Calculated properties

We ran HSE06 on H_i defect in amorphous Ga-Zn oxide, cation ratio Ga:Zn = 2:1 (local coordination 1 Ga, mean of 5 sites) (remark: a learned potential made the glass; probably too shallow; leaves out levels buried in the valence band) and found that its E$_{KS}$(H, occupied) − E$_C$ at charge state -1 is -2.72 eV.
We ran HSE06 on hydrogen interstitial defect in amorphous In-Ga-Zn oxide of metal composition In:Ga:Zn = 2:2:1 (3-site average, local environment 1 In + 1 Ga) (remark: a learned potential made the glass; probably too shallow; leaves out levels buried in the valence band) and found that its E$_{KS}$(H, occupied) − E$_C$ at charge state -1 is -1.78 eV.